- In3AlP4 (P-43m, cubic): G₀W₀@r2SCAN Nv*K* (holes, G_0W_0) 2.7, minimum directional hole effective mass (G₀W₀) 0.68 mₑ, G0W0 hole effective mass along the heaviest direction 0.68 mₑ, assured p-type complexity factor calculated with G0W0 2.7, assured valence-band density of states effective mass in the G0W0 approximation 1.31 mₑ
- Cd2ZnSe3 (Imm2, orthorhombic): a model fitted to full electron-phonon transport (PBEsol, on bands fitted to HSE06's) optimized power factor S²σ for electron doping (directional mean, model calibrated on full matrix elements) 5.8 μW/(cm K²)
- Bi2Ge2Se5 (P-3m1, trigonal): r2SCAN+rVV10 volume 26 Å^3/atom
- Rh2SnSb (Pmc2_1, orthorhombic): r2SCAN, from the Fermi surface average Drude plasma frequency 3.50 eV
- AgHg2AlSe4 (I-4): HSE06 formation energy from the elements -0.5 eV per atom
- Sc3V2Si3 (P6_3/mcm, hexagonal): r2SCAN calculated energy gap 0.0 eV
- CdO (cadmium oxide) (Pm-3m, cubic): r2SCAN magnetization M 0.0 μ_B/atom
- Sc4OsPt3 (P4/mmm, tetragonal), (103)-oriented surface: r2SCAN surface formation energy 1.6 J m⁻²
- LiZr3Te6 (P-3m1, trigonal): the Boltzmann equation for a metal (on r2SCAN's electron-phonon coupling, with PBEsol's spin-orbit correction) electron mean free path λ at 300 K (r2SCAN, with any SOC correction) 3.9 nm, intrinsic (phonon-limited) resistivity ρe-ph at T = 300 K (r²SCAN plus SOC correction, if any) 134.54 μΩ-cm, r2SCAN square-wire resistivity ρ (w = 8 nm, T = 300 K, any SOC correction included) 114.8 μΩ-cm, Drude relaxation time at 300 K (r2SCAN, with any spin-orbit correction) 6.2 fs, electrical resistivity anisotropy ratio (max/min) 32.78, ρel-ph (T = 300 K, lowest-resistivity direction) 91.06 μΩ-cm
- Ni4Sn (Imma, orthorhombic), (013)-oriented surface: r2SCAN WF 4.5 eV
- Rb2TeO3 (rubidium tellurite) (C2/m, monoclinic): HSE06 magnetization M 0.0 μ_B/atom
- CaTaN2 (R-3m, rhombohedral), anion: N: r2SCAN reaction energy for hydrolysis to NH3 -1.88 eV per H₂O
- clinobarylite (BaBe2Si2O7): r2SCAN magnetization M 0.0 μ_B/atom
- KCu4Sb2 (R-3m, rhombohedral), (0001)-oriented surface: r2SCAN+rVV10 surface formation energy 0.5 J m⁻²
- Sc3Ir2Cu (P-3m1, trigonal): r2SCAN formation energy from the elements -0.9 eV per atom
- AlTi2O5 (Cmcm, orthorhombic): r2SCAN+U compression modulus 201 GPa
- SrBiO2I (Cmcm): rev-vdW-DF2 calculated density 6.57 g/cm3, energy relative to the most stable decomposition products -98 meV per atom
- Cu2Ge3O8 (C2/m, monoclinic): r2SCAN+U calculated density 5.87 g/cm3, energy relative to the most stable decomposition products 61 meV per atom
- SrInAlTe4 (P4/nbm, tetragonal): r2SCAN, harmonic frequency of the lowest-lying optic mode at the Brillouin-zone centre (r²SCAN, imaginary taken as negative) 43 cm-1, largest vibrational wavenumber at the Brillouin-zone centre (r2SCAN, LO shift omitted) 324 cm-1, r2SCAN minimum phonon frequency ω_min over cell-doubling modes (< 0 if imaginary) 28 cm-1, largest imaginary phonon frequency (r2SCAN, given as negative, 0 if none) 0 cm-1, highest lattice vibrational frequency from the r2SCAN meta-GGA 334 cm-1, centre of gravity of the r²SCAN vibrational density of states 122 cm-1
- Ru2GeP (P2_1/m, monoclinic), (10-1)-oriented surface: r2SCAN surface formation energy 1.8 J m⁻²
- Ag2SnSeS2 (Cmc2_1, orthorhombic): HSE06 volume 26 Å^3/atom
- stannite CuZn2InS4 (I-42m): an independent-particle absorption spectrum (r2SCAN+rVV10, shifted to HSE06's gap) calculated blueshift of the optical absorption onset from the electronic band gap 0.04 eV, refractive-index anisotropy at 589 nm 0.118, index of refraction at 589 nm 2.73
- WAlSi (Fdd2, orthorhombic): r2SCAN calculated energy gap 0.0 eV
- Pd5B (P21/c), (110) surface: r2SCAN WF 4.7 eV